crystal & symmetry & case & theory & remark & result \\
\hline
one Co adatom on strained Pt(111) (ε$_{xx}$ = ε$_{yy}$ = +3%) & - & - & GGA-PBEsol & the same calculation in r2SCAN+rVV10 missed its lab check on metal adatoms & adsorption energy from the free atom (negative if bound) -4.826 eV \\
one Si atom on free-standing graphene with a four-atom hole (one C and its three neighbours) & - & - & r²SCAN+rVV10 & r2SCAN+rVV10 missed the one such barrier measured; bonds of the sheet break open & energy relative to the free atom (at the transition state for passing through) -3.56 eV; energy relative to an adatom on the pristine sheet (at the transition state for passing through) -2.99 eV \\
non-crystalline Si$_2$N$_2$O with functional groups at areal densities of 1.7 nm⁻² (NH$_2$), 3.4 nm⁻² (OH) and 3.4 nm⁻² (NH) & - & etch step (*O)2Si(OH)2 + H2O(g) → (*O)Si(OH)3 + *OH (H2O breaking the Si-O back bond, with a neighbouring group of the surface as the proton's relay; once the site has reacted with 1 H2O), at the Si that starts bonded to O at 1.60, O at 1.63, O at 1.63 and O at 1.63 Å, whose 1.63 Å bond breaks, 1.18 nm² cell & r²SCAN+rVV10 & one patch of a glass that a learned potential made; one site of one small amorphous model; the surface is metastable, as it has a lower form & highest occupied level of the slab (before the step, relative to vacuum) -5.88 eV; lowest unoccupied level of the slab (before the step, relative to vacuum) -1.40 eV \\
monoclinic ZrO2 & P21/c & Pd on Zr's site, net spin 1 μB at charge -1 and 0 μB at charge -2, in a metastable form at charge -2 & HSE & a lower electronic state was found; such values missed their lab check & relaxation energy (charge -1, from the geometry of charge -2) 1.04 eV; Huang Rhys factor (charge -1, from the geometry of charge -2) 23; effective phonon energy (charge -1, along the -1/-2 configuration coordinate) 40 meV; relaxation energy (charge -2, from the geometry of charge -1) 1.05 eV; Huang Rhys factor (charge -2, from the geometry of charge -1) 25; effective phonon energy (charge -2, along the -1/-2 configuration coordinate) 36 meV \\
amorphous phase of In-Ga-Zn-O with 1:4:1 cation stoichiometry & - & In atom (bonded to 6 O; 3.95 Å from the defect) at an O vacancy with one H 3.1 Å away (charge -1; as H on metal; the missing O was bonded to 3 Ga; the metals nearest to the vacant site are Ga at 1.6 Å, Ga at 2.3 Å, Ga at 2.6 Å, Ga at 3.0 Å and Zn at 3.2 Å) & r²SCAN & not checked against measurements; a learned potential made the glass; it may ionize in a larger cell; metals trap two of the electrons, and in HSE06 such forms are almost never as stable as charge +1; includes a lasting rearrangement of the glass; without the cell's charged background, about 0.2 eV higher per unit of positive charge; with the core hole its sign may differ & initial-state In 1s binding-energy shift (relative to its element's mean in the defect-free film) 0.46 eV; initial-state In 1s binding-energy shift (relative to the same atom without the defect) -0.04 eV \\
As vacancy near the Al$_2$O$_3$/Ga-terminated GaAs(001) interface & - & 4.7 Å into the GaAs from interface 1, the upper cation-terminated (001) face of GaAs against Al2O3, at a site bonded to 4 Ga & TASK & one site in one model; the same calculation in HSE06 missed its lab check & effective correlation energy U (charge +1) 1.22 eV; effective correlation energy U (charge 0) 0.09 eV \\
beta-Si$_3$N$_4$ & - & Mg-Ti pair (Mg$_{\mathrm{Si}}$–Ti$_{\mathrm{Si}}$), net spin 1 μB at charge -1 and 0 μB at charge -2 & HSE & - & mass-weighted displacement ΔQ between the charge states (-1/-2) 1.06 amu^½ Å; largest displacement of an atom between the charge states (-1/-2) 0.10 Å \\
sigma-9 (114)[1-10] symmetric tilt grain boundary in bcc Mo containing Be & - & one solute atom per 0.84 nm² & GGA-PBEsol & the same calculation in r2SCAN missed its lab check & segregation energy from a substitutional site in bulk Mo (negative if bound) (most stable site) -1.13 eV \\
tetragonal P42/nmc Hf$_{0.5}$Zr$_{0.5}$O$_2$ with Al substituting 6.25% of the cation sites and F substituting 3.12% of the anion sites & - & stress-free, one quasi-random Hf15Zr15Al2O62F2 cell & r²SCAN+rVV10 & - & volume per cation site 33.18 Å³ \\
reaction Cu(cod)* → Cu* + cod* on Al/Cu-terminated θ-CuAl2(101) & - & cod: 1,5-cyclooctadiene & rev-vdW-DF2 & this method missed its lab check; the saddle has no imaginary mode on a rigid slab; an earlier saddle may be higher & activation barrier from the adsorbed reactant 0.11 eV \\
amorphous phase of In-Ga-Zn-O with 1:2:1 cation stoichiometry & - & In atom (bonded to 5 O; 3.80 Å from the defect) at an O vacancy holding two H (charge 0; as two H on metals; the missing O was bonded to 2 Ga and 1 Zn; nearest metals Zn at 1.7 Å, Ga at 1.9 Å, Ga at 2.1 Å, Ga at 3.1 Å and Zn at 3.3 Å) & LAK on r²SCAN geometries & such values missed their lab check, which had only other elements; a learned potential made the glass & quadrupole coupling C_Q of ¹¹⁵In 114 MHz \\
reaction Ru(dmpd)2* → Ru(CH3C(CH2)CC(CH2)CH3)(dmpd)* + H* on Ru(10-11) & - & dmpd: 2,4-dimethylpentadienyl & rev-vdW-DF2 & this method missed its lab check; the barrier may be far too high, as the path may not begin at the reactant's lowest pose & activation barrier from the adsorbed reactant 0.74 eV; energy of the transition state relative to the gas-phase reactant -1.08 eV \\